Simulation summary

compound, symmetry, case, theory, result
ordered Ge₀.₇₅Si₀.₂₅, No. 156, -, r2SCAN+rVV10, calculated maximum bandgap in the neighbourhood of the Fermi energy 0.215 eV; calculated energy of the lowest unoccupied state relative to the highest occupied state 0.215 eV
WMoSe4, C2/m, "sheet, 2 layers", DFT (LDA), E_vac − E_CBM 4.2 eV
TiNbO₄(010), No. 30, 9.3 Å thick film, DFT (r2SCAN), maximum spin magnetic moment on a single atom 0.000 μ_B
Li2Mg, Cmcm, -, DFT (r2SCAN), length of lattice vector b 10.24 Å; c-axis length 4.941 Å